Computed values

C8H10N2O6 (space group P1), at 3 GPa | rVV10 (remark: doubtful) | electron effective mass m*: 3.91 m_e
C4H12F4O2S2Pb2 (space group P-1), at 4.5 GPa | HSE (remark: doubtful) | electron effective mass m*: 1.63 m_e
Te2SeSO8 (space group Cm), -1.6% uniaxial strain parallel to [100] | r²SCAN | electron effective mass m*: 0.56 m_e
C14H12N2O4 (space group P-1) | TASK (remark: doubtful) | electron effective mass m*: 3.53 m_e